DFT results

According to rev-vdW-DF2, the dissociation step *CoH(PF3)2 → *CoH(PF3) + *PF3 on the (110) facet of CoSi2 terminated by both Co and Si (remark: this method puts whole depositions too far uphill) has an energy change of the surface reaction, each species adsorbed on its own of -0.86 eV.